DFT results

Ta(CH3)(NH)Cl2(ads) → Ta(NH)Cl2(ads) + CH3(ads) on ε-TaN(10-11) (N termination) by RPBE//rev-vdW-DF2 (remark: this method puts whole depositions too far uphill) → reaction energy at infinite separation of the adsorbed species -0.51 eV